Relaxed structures from a DFT study of CH2CHCH adsorbed on Al/Rh-terminated RhAl(110) precovered with 5.9 Al(CH3) per nm²

They can include metastable forms and reference structures, such as a clean host or a free molecule. Learned potentials proposed many of the starting structures, and made any amorphous part.

A slab (Al38C9H22Rh32), relaxed in rev-vdW-DF2 with the first 32 atoms held:
101
Lattice="10.3569 0 0 -3.4523 9.7646 0 0 0 25" pbc="T T F"
Rh 0.863 1.221 6
Al 3.452 1.221 6
Rh 6.042 1.221 6
Al 8.631 1.221 6
Al 0 3.662 6
Rh 2.589 3.662 6
Al 5.178 3.662 6
Rh 7.768 3.662 6
Rh -0.863 6.103 6
Al 1.726 6.103 6
Rh 4.315 6.103 6
Al 6.905 6.103 6
Al -1.726 8.544 6
Rh 0.863 8.544 6
Al 3.452 8.544 6
Rh 6.042 8.544 6
Al 0 0 8.114
Rh 2.589 0 8.114
Al 5.178 0 8.114
Rh 7.768 0 8.114
Rh -0.863 2.441 8.114
Al 1.726 2.441 8.114
Rh 4.315 2.441 8.114
Al 6.905 2.441 8.114
Al -1.726 4.882 8.114
Rh 0.863 4.882 8.114
Al 3.452 4.882 8.114
Rh 6.042 4.882 8.114
Rh -2.589 7.324 8.114
Al 0 7.324 8.114
Rh 2.589 7.324 8.114
Al 5.179 7.324 8.114
Rh 0.851 1.218 10.227
Al 3.437 1.205 10.217
Rh 6.056 1.207 10.209
Al 8.635 1.219 10.222
Al 0.002 3.668 10.219
Rh 2.581 3.684 10.218
Al 5.174 3.665 10.227
Rh 7.776 3.666 10.232
Rh -0.845 6.091 10.223
Al 1.721 6.111 10.235
Al 6.893 6.094 10.23
Rh 0.871 8.538 10.239
Al 3.454 8.545 10.226
Al -1.727 8.558 10.241
Rh 6.019 8.563 10.224
Rh 4.307 6.106 10.256
Al 5.18 0.029 12.316
Al 1.727 2.441 12.253
Rh 4.262 2.418 12.293
Al 6.876 2.478 12.257
Al -1.724 4.88 12.337
Al 3.443 4.89 12.346
Al 5.186 7.319 12.317
Rh 7.723 7.274 12.292
Al -0.09 7.364 12.329
Rh 2.563 0.021 12.43
Rh 7.768 0.035 12.426
Rh -0.835 2.437 12.423
Al -3.433 9.713 12.389
Rh 6.02 4.841 12.509
Rh 0.862 4.897 12.457
Rh 2.56 7.358 12.458
Al 8.391 1.424 14.345
Al 7.022 6.184 14.323
C 4.491 1.647 14.358
Al 0.145 3.554 14.366
Al 1.567 6.226 14.387
Al 3.594 8.483 14.365
H 5.266 0.871 14.549
C 3.158 1.114 14.53
Al 4.957 3.603 14.462
C -0.631 9.506 14.648
H 2.358 1.835 14.759
H 0.177 8.807 14.885
H -1.597 9.24 15.083
C 7.806 1.904 16.178
C 4.45 4.331 16.232
H 4.224 5.407 16.25
H 7.847 2.997 16.317
C 0.489 3.213 16.286
C 7.338 6.324 16.262
C 1.122 6.502 16.296
C 3.933 8.385 16.314
H 6.766 1.583 16.353
H 0.449 2.135 16.51
H 0.085 6.186 16.492
H -2.281 7.117 16.47
H 4.955 8.721 16.55
H 1.481 3.583 16.585
H 3.585 3.777 16.631
H 1.209 7.56 16.586
H 7.731 5.382 16.681
H 3.813 7.366 16.707
H 6.418 6.564 16.817
H -0.25 3.708 16.936
H 5.283 4.162 16.936
H 3.242 9.032 16.876
H 8.427 1.454 16.968
H 1.773 5.923 16.968

A slab (Al38C9H22Rh32), relaxed in rev-vdW-DF2 with the first 32 atoms held:
101
Lattice="10.3569 0 0 -3.4523 9.7646 0 0 0 25" pbc="T T F"
Rh 0.863 1.221 6
Al 3.452 1.221 6
Rh 6.042 1.221 6
Al 8.631 1.221 6
Al 0 3.662 6
Rh 2.589 3.662 6
Al 5.178 3.662 6
Rh 7.768 3.662 6
Rh -0.863 6.103 6
Al 1.726 6.103 6
Rh 4.315 6.103 6
Al 6.905 6.103 6
Al -1.726 8.544 6
Rh 0.863 8.544 6
Al 3.452 8.544 6
Rh 6.042 8.544 6
Al 0 0 8.114
Rh 2.589 0 8.114
Al 5.178 0 8.114
Rh 7.768 0 8.114
Rh -0.863 2.441 8.114
Al 1.726 2.441 8.114
Rh 4.315 2.441 8.114
Al 6.905 2.441 8.114
Al -1.726 4.882 8.114
Rh 0.863 4.882 8.114
Al 3.452 4.882 8.114
Rh 6.042 4.882 8.114
Rh -2.589 7.324 8.114
Al 0 7.324 8.114
Rh 2.589 7.324 8.114
Al 5.179 7.324 8.114
Rh 0.842 1.238 10.216
Al 3.456 1.224 10.21
Rh 6.053 1.215 10.242
Al 8.639 1.211 10.23
Rh 7.788 3.644 10.215
Al -0.007 3.671 10.228
Rh 2.579 3.664 10.24
Al 5.177 3.656 10.215
Rh -0.868 6.111 10.238
Al 1.718 6.107 10.229
Rh 4.297 6.119 10.217
Al 6.906 6.108 10.237
Al -1.727 8.535 10.234
Rh 0.886 8.524 10.218
Al 3.464 8.541 10.23
Rh 6.047 8.538 10.241
Rh 2.625 0.045 12.275
Al 5.17 0.003 12.298
Al 6.924 2.429 12.326
Al 1.708 2.454 12.334
Rh 6 4.827 12.296
Al 3.467 4.867 12.292
Al 8.535 4.923 12.309
Al -3.367 9.747 12.328
Rh -0.86 2.45 12.444
Rh 4.312 2.43 12.447
Rh 0.833 4.909 12.434
Rh 2.597 7.321 12.444
Al 5.213 7.265 12.364
Al -0.026 7.38 12.385
Rh 4.353 9.744 12.447
Rh -2.582 7.34 12.489
Al 3.319 1.124 14.302
Al 5.312 3.699 14.311
Al 8.827 1.1 14.373
Al -0.246 3.85 14.359
Al 1.906 5.965 14.358
Al 3.321 8.652 14.369
C -2.654 7.56 14.451
H -1.874 8.181 14.918
H 5.94 6.454 15.06
C 6.79 7.051 15.419
C 3.003 1.081 16.245
C -0.732 4.265 16.227
C 9.225 0.918 16.297
C 5.6 3.593 16.257
C 2.368 5.612 16.251
C 2.885 8.934 16.279
H -0.76 5.358 16.368
H 2.402 0.2 16.523
H 6.371 0.239 16.537
H -0.129 1.313 16.521
H 6.092 2.636 16.503
H 8.622 3.877 16.459
H 2.333 4.533 16.467
H 3.382 5.972 16.487
H 1.878 8.559 16.519
H 2.44 1.977 16.56
H 6.251 4.405 16.614
H 5.758 9.622 16.592
H 3.934 1.059 16.832
H 4.66 3.628 16.829
C 6.921 7.237 16.765
H 8.509 1.46 16.934
H 1.674 6.106 16.949
H 3.597 8.418 16.943
H -0.034 3.847 16.969
H -2.592 7.795 17.178
H 6.204 6.822 17.475

A slab (Al38C6H18Rh32), relaxed in rev-vdW-DF2 with the first 32 atoms held:
94
Lattice="10.3569 0 0 -3.4523 9.7646 0 0 0 25" pbc="T T F"
Rh 0.863 1.221 6
Al 3.452 1.221 6
Rh 6.042 1.221 6
Al 8.631 1.221 6
Al 0 3.662 6
Rh 2.589 3.662 6
Al 5.178 3.662 6
Rh 7.768 3.662 6
Rh -0.863 6.103 6
Al 1.726 6.103 6
Rh 4.315 6.103 6
Al 6.905 6.103 6
Al -1.726 8.544 6
Rh 0.863 8.544 6
Al 3.452 8.544 6
Rh 6.042 8.544 6
Al 0 0 8.114
Rh 2.589 0 8.114
Al 5.178 0 8.114
Rh 7.768 0 8.114
Rh -0.863 2.441 8.114
Al 1.726 2.441 8.114
Rh 4.315 2.441 8.114
Al 6.905 2.441 8.114
Al -1.726 4.882 8.114
Rh 0.863 4.882 8.114
Al 3.452 4.882 8.114
Rh 6.042 4.882 8.114
Rh -2.589 7.324 8.114
Al 0 7.324 8.114
Rh 2.589 7.324 8.114
Al 5.179 7.324 8.114
Rh 0.844 1.234 10.217
Al 3.451 1.22 10.227
Rh 6.047 1.221 10.236
Al 8.636 1.218 10.23
Rh 7.786 3.648 10.217
Al -0.005 3.664 10.23
Rh 2.583 3.661 10.235
Al 5.18 3.662 10.227
Rh -0.822 6.079 10.217
Al 1.723 6.107 10.234
Rh 4.298 6.124 10.222
Al 6.914 6.125 10.227
Al -1.736 8.521 10.227
Rh 0.88 8.523 10.222
Al 3.455 8.54 10.234
Rh 6.001 8.568 10.217
Rh 2.615 0.038 12.299
Al 5.158 0.007 12.291
Al 1.711 2.445 12.333
Al 6.919 2.437 12.333
Rh 6.015 4.844 12.3
Al 3.473 4.874 12.291
Al 8.537 4.943 12.339
Rh -2.589 7.323 12.252
Al -3.359 9.703 12.339
Rh -0.863 2.441 12.44
Rh 0.843 4.894 12.449
Rh 2.589 7.323 12.446
Al 5.247 7.269 12.435
Al -0.069 7.377 12.435
Rh 4.335 9.752 12.449
Rh 4.315 2.441 12.465
Al 3.315 1.109 14.321
Al 5.314 3.772 14.321
Al 8.873 1.058 14.367
Al -0.243 3.823 14.367
Al 1.887 5.98 14.368
Al 3.291 8.666 14.368
C 9.347 0.741 16.257
C 3.047 1.122 16.27
C 5.581 3.754 16.271
C -0.715 4.135 16.258
C 2.311 5.659 16.272
C 2.868 8.983 16.273
H 6.355 0.294 16.507
H -0.019 1.163 16.483
H 8.649 3.716 16.482
H 2.274 4.583 16.505
H -0.757 5.217 16.46
H 3.319 6.024 16.526
H 1.861 8.614 16.527
H 5.942 9.423 16.454
H 2.504 0.22 16.594
H 2.443 1.999 16.562
H 6.188 2.877 16.559
H 6.122 4.655 16.598
H 3.991 1.178 16.832
H 4.638 3.693 16.833
H 1.6 6.161 16.947
H 3.581 8.481 16.945
H 8.631 1.179 16.968
H -0.001 3.69 16.968
